Simulation summary

compound; case; method; nearest-neighbor Pt-O distance (charge state +2) [Å]; off-center displacement of Pt (charge state +2) [Å]; nearest-neighbor Pt-O distance (charge state +1) [Å]; off-center displacement of Pt (charge state +1) [Å]; nearest-neighbor Pt-O distance (charge state 0) [Å]; off-center displacement of Pt (charge state 0) [Å]
zeta-Nb2O5; Pt-for-Nb substitution; HSE06; 1.91; 0.24; 1.80; 0.23; 1.90; 0.22
macedonite (O3PbTi); Pt-for-Pb substitution; r²SCAN; 1.91; 0.70; 1.93; 1.33; 2.01; 1.49